When the Pt<sub>Fe</sub> (q = 0) defect in HfFe<sub>4</sub>Pt in F-43m, cubic (24 atoms per supercell) is calculated with DFT-LDA, the electronic DOS in a window of about ±0.4 eV centered on the Fermi energy is 1.092 states/eV per atom, the spin polarization near the Fermi level is -22.59 %, the net spin magnetisation per cell is 29.27 Bohr magnetons and the maximum local spin moment is 1.940 Bohr magnetons.

When Co<sub>8</sub>Ni in I4/mmm, tetragonal is calculated with hybrid DFT (HSE06) (remark: doubtful: the cells may be in different spin or electronic states, so their differences needn't come from the stated change), the electronic DOS in a window of about ±0.4 eV centered on the Fermi energy is 0.412 states/eV per atom, the spin polarization near the Fermi level is -63.02 % and the maximum local spin moment is 2.007 Bohr magnetons.

We ran r²SCAN+D3(BJ) on the Mo<sub>Ti</sub> (q = 0) defect in TiMo<sub>3</sub>S<sub>6</sub>Se<sub>2</sub> in Pmm2, orthorhombic (48 atoms per supercell) and found that its electronic DOS in a window of about ±0.4 eV centered on the Fermi energy is 0.248 states/eV per atom.

When the P<sub>C</sub> defect (next to 3 Mo and 3 Ti) in Ti<sub>2</sub>MoC<sub>2</sub>Si in P-6m2, hexagonal (1-in-16 replacement) is calculated with hybrid DFT (HSE06), the electronic DOS in a window of about ±0.4 eV centered on the Fermi energy is 0.294 states/eV per atom.

When TaW<sub>5</sub>Mo<sub>6</sub> in Immm, orthorhombic is calculated with hybrid DFT (HSE06), the electronic DOS in a window of about ±0.4 eV centered on the Fermi energy is 0.369 states/eV per atom.

When LiBa<sub>3</sub>Nb<sub>2</sub>O<sub>9</sub> in P-3m1, trigonal is calculated with r²SCAN+D3(BJ)-ATM, the electronic DOS in a window of about ±0.4 eV centered on the Fermi energy is 0.654 states/eV per atom.

We ran hybrid DFT (HSE06) on the In<sub>Ga</sub> defect in BaMnGa<sub>2</sub>Ge in P2/m, monoclinic (1-in-12 replacement) and found that its electronic DOS in a window of about ±0.4 eV centered on the Fermi energy is 0.280 states/eV per atom.

When Sc<sub>2</sub>V<sub>2</sub>GeSi in P4mm, tetragonal is calculated with hybrid DFT (HSE06), the electronic DOS in a window of about ±0.4 eV centered on the Fermi energy is 0.436 states/eV per atom, the spin polarization near the Fermi level is 31.65 % and the maximum local spin moment is 0.249 Bohr magnetons.

When the V<sub>N</sub> (q = 0) defect (next to 3 Nb and 3 Ti) in TiNb<sub>3</sub>C<sub>2</sub>N<sub>2</sub> in R3m, rhombohedral (32 atoms per supercell) is calculated with DFT-LDA, the electronic DOS in a window of about ±0.4 eV centered on the Fermi energy is 0.349 states/eV per atom.

We ran DFT (r2SCAN) on the V<sub>Au</sub> (q = 0) defect in HfAuAl in P-6m2, hexagonal (36 atoms per supercell) (remark: doubtful) and found that its electronic DOS in a window of about ±0.4 eV centered on the Fermi energy is 0.499 states/eV per atom.

We ran r²SCAN+D4 on MgCu5 in R32 and found that its electronic DOS in a window of about ±0.4 eV centered on the Fermi energy is 0.296 states/eV per atom.

When HfNb2Sb in Cmcm is calculated with MS0, the electronic DOS in a window of about ±0.4 eV centered on the Fermi energy is 0.687 states/eV per atom.

When CuMnZrS<sub>4</sub> in Imma, orthorhombic is calculated with DFT (PBEsol), the electronic DOS in a window of about ±0.4 eV centered on the Fermi energy is 0.471 states/eV per atom, the spin polarization near the Fermi level is -1.92 % and the maximum local spin moment is 3.063 Bohr magnetons.

When a neutral H interstitial in NbRhCo4 in F-43m (24-atom cell) is calculated with MS-B86bl, the electronic DOS in a window of about ±0.4 eV centered on the Fermi energy is 0.934 states/eV per atom, the spin polarization near the Fermi level is -50.10 %, the net spin magnetisation per cell is 24.48 Bohr magnetons and the maximum local spin moment is 1.650 Bohr magnetons.

We ran BEEF-vdW on silver indium selenide (AgInSe<sub>2</sub>) in R-3m, rhombohedral and found that its electronic DOS in a window of about ±0.4 eV centered on the Fermi energy is 0.345 states/eV per atom.

When PdAuO2 in P63/mmc is calculated with rev-vdW-DF2, the electronic DOS in a window of about ±0.4 eV centered on the Fermi energy is 0.575 states/eV per atom.

When a neutral Pt vacancy in RuPtNi2Al4 in P4mm (32-atom cell) is calculated with MS0, the electronic DOS in a window of about ±0.4 eV centered on the Fermi energy is 0.375 states/eV per atom.

When the Cs<sub>Ba</sub> defect in BaSn<sub>2</sub>Ge<sub>2</sub> in I4/mmm, tetragonal (1-in-5 replacement) is calculated with rev-vdW-DF2, the electronic DOS in a window of about ±0.4 eV centered on the Fermi energy is 0.383 states/eV per atom.

We ran DFT (PBEsol) on Ag<sub>7</sub>AuCuSn<sub>2</sub> in Cm, monoclinic and found that its electronic DOS in a window of about ±0.4 eV centered on the Fermi energy is 0.284 states/eV per atom.

We ran DFT (PBEsol) on Na<sub>19</sub>Li<sub>12</sub>Mg in Fm-3m, cubic and found that its electronic DOS in a window of about ±0.4 eV centered on the Fermi energy is 0.501 states/eV per atom.

We ran hybrid DFT (HSE06) on the V<sub>N</sub> (q = 0) defect (site 1 of 3) in Hf<sub>5</sub>TiC<sub>3</sub>N<sub>3</sub> in P3m1, trigonal (36 atoms per supercell) and found that its electronic DOS in a window of about ±0.4 eV centered on the Fermi energy is 0.221 states/eV per atom.

We ran hybrid DFT (HSE06) on the Al<sub>Zn</sub> defect in Y<sub>2</sub>Ni<sub>3</sub>ZnGe<sub>4</sub> in P-4m2, tetragonal (1-in-4 replacement) and found that its electronic DOS in a window of about ±0.4 eV centered on the Fermi energy is 0.293 states/eV per atom.

When the Ga<sub>Si</sub> defect in Rh<sub>2</sub>AgSi in P4/mmm, tetragonal (1-in-8 replacement) is calculated with DFT (PBEsol), the electronic DOS in a window of about ±0.4 eV centered on the Fermi energy is 0.516 states/eV per atom.

We ran r²SCAN+rVV10 on the Au<sub>Pt</sub> defect in NbPt<sub>2</sub> in Immm, orthorhombic (1-in-18 replacement) and found that its electronic DOS in a window of about ±0.4 eV centered on the Fermi energy is 0.519 states/eV per atom.